Computed values

Within r²SCAN+rVV10//rev-vdW-DF2, *RuH2 → *RuH + *H over Ru(0001) (remark: this method puts whole depositions too far uphill) is found to have a ΔE_rxn (species adsorbed separately) of -0.15 eV.
Within r²SCAN+rVV10//rev-vdW-DF2, the CHCCHCHCHC* fragmentation step giving CHCCH* + CHCHC* on an Rh(211) slab (remark: not checked against measurements; the slab's lower magnetic state isn't used) is found to have a ΔE_rxn (species adsorbed separately) of 0.08 eV.
Within optB88-vdW//rev-vdW-DF2, the reaction Si(CH3)3(N(CH3)2)* → Si(CH3)3* + N(CH3)2* on Mo(110) (remark: not checked against measurements) is found to have a ΔE_rxn (species adsorbed separately) of -0.92 eV.
The reaction Si-H* + PCl3 → Si-PCl2* + HCl on Si(110), with one H on each top Si atom (1.25 nm² cell) was studied in rev-vdW-DF2//r²SCAN+rVV10 (remark: not checked against measurements), where its reaction energy to the adsorbed products, relative to the separated reactants equals -0.24 eV, its energy of the separated products relative to the separated reactants equals -0.01 eV and its E_des of the gaseous product equals 0.23 eV.
Within rev-vdW-DF2, the reaction Me-amd* → CH3NC(CH3)NCH2* + H* on Ni(111) (Me-amd: N,N'-dimethylacetamidinate) (remark: not checked against measurements) is found to have a ΔE_rxn (species adsorbed separately) of -0.19 eV.
Within rev-vdW-DF2//r²SCAN+rVV10, the reaction C6H15OSi* + H* → C6H16OSi at a full inhibitor layer of butyl(dimethylamino)dimethylsilane (bound by SiMe2(nBu)(NMe2) + H* → SiC6H15* + C2H7N; 2.1 per nm²) on amorphous SiO2 with 4.1 OH per nm² (1.45 nm² cell) (remark: r2SCAN+rVV10 missed its lab check on layers' densities and losses; one patch of a glass that a learned potential made; the slab has a lower form) is found to have a ΔE_rxn to the adsorbed products of 1.82 eV, a ΔE_rxn to the separated products of 2.71 eV and an E_des of the gaseous product of 0.88 eV.
Within optB88-vdW//r²SCAN+rVV10, the reaction [C4H9O3P]H* + Hf(NMe2)4 → [C4H9O3P]Hf(NMe2)3* + HNMe2 (Hf(NMe2)4 = tetrakis(dimethylamido)hafnium) at a full inhibitor layer of butylphosphonic acid (bound by BuPO3H2 → PC4H10O3* + ½ H2; 5.6 per nm²), less one molecule per cell, on clean (100) surface of TiN (1.78 nm² of surface per supercell) (remark: not checked against measurements) is found to have a reaction energy to the adsorbed products, relative to the separated reactants of 0.92 eV and an energy of the separated products relative to the separated reactants of 0.45 eV.
loss of the cyclo-CCHCHCHCH ligand from Ir(cyclo-CCHCHCHCH)(CO)2* to the Ir(211) surface, leaving Ir(CO)2* was studied in r²SCAN+rVV10//rev-vdW-DF2 (remark: this method puts whole depositions too far uphill), where its ΔE_rxn (species adsorbed separately) equals -0.06 eV.
Within RPBE//rev-vdW-DF2, the reaction SiH4* + Br* → SiH3* + HBr* on Si-terminated TiSi(210) (axes b < c < a) (remark: not checked against measurements) is found to have a ΔE_rxn (species adsorbed separately) of 1.18 eV.
Within rev-vdW-DF2, the reaction W(CH3)Cl4* + H* → WCl4* + CH4* on the W(110) surface (remark: this method puts whole depositions too far uphill) is found to have a ΔE_rxn (species adsorbed separately) of 0.27 eV.
Within r²SCAN+rVV10, the reaction Hf(NMe2)4 → C8H23HfN4* + H* (by C-H scission; Hf(NMe2)4 = tetrakis(dimethylamido)hafnium) at a full inhibitor layer of HCOOH (bound by HCOOH → CHO2* + ½ H2; 6.7 per nm²) on clean Cu(111) (1.48 nm² of surface per supercell) (remark: not checked against measurements; the inhibitors move aside, over an unknown barrier) is found to have a reaction energy to the adsorbed products, relative to the separated reactants of -1.21 eV.
Within rev-vdW-DF2, the reaction CH3NCH* → CH3N* + CH* on Si/Ti-terminated C54-TiSi2(131) (axes a < b < c) (remark: not checked against measurements) is found to have a ΔE_rxn (species adsorbed separately) of -0.86 eV.